First-principles data

Formula & System & Method & Remark & Bond dissociation energy at 0 K [eV] \\
\hline
dissociation of gaseous Cr(CO)4(PF3) into Cr(CO)3(PF3) and CO & - & B2GP-PLYP-D3(BJ)//ωB97X-D3(BJ) & not checked against measurements & 1.93 \\
dissociation of gaseous BH2(NiPr2) into BH2 and NiPr2 & - & r2SCAN-D4//ωB97X-D3(BJ) & not checked against measurements & 5.23 \\
gas-phase dissociation BMe2(CH2Ph) → BMe2 + CH2Ph & - & r2SCAN-D4//ωB97X-D3(BJ) & not checked against measurements & 3.52 \\
gas-phase dissociation CoCp(C2Me2)(CO) → Co(C2Me2)(CO) + Cp & C2Me2: 2-butyne & B2GP-PLYP-D3(BJ)//ωB97X-D3(BJ) & not checked against measurements; the double hybrid and the other functionals disagree; spin-contaminated; an electronic state is unsure & 4.77 \\
the gas-phase dissociation S(OtBu)2 → S(OtBu) + OtBu & - & PBE0-D3(BJ)//ωB97X-D3(BJ) & not checked against measurements & 2.63 \\
the gas-phase dissociation Hf(iPr)(NMe2)3 → Hf(NMe2)3 + iPr & - & PBE0-D3(BJ)//ωB97X-D3(BJ) & not checked against measurements & 2.90 \\
the gas-phase dissociation MnCp(CO)2(CNMe) → MnCp(CO)(CNMe) + CO & CNMe: methyl isocyanide & B2GP-PLYP-D3(BJ)//ωB97X-D3(BJ) & not checked against measurements; the double hybrid and the other functionals disagree; a ground state's spin is unsure; spin-contaminated & 3.59 \\
gas-phase dissociation Hf(NMe2)3(OSiH3) → Hf(NMe2)3 + SiH3O & - & PBE0-D3(BJ)//ωB97X-D3(BJ) & not checked against measurements & 5.98 \\